RPA, on RPBE's structures gives AlNiSi (1 1 1) (F-43m, cubic) a ΔE_ads of CO at the RPA level of -1.12 eV.

RPA, on RPBE's structures predicts that Rh6La2B (1 1 1) (Fm-3m, cubic) has a ΔE_ads of CO at the RPA level of -1.89 eV.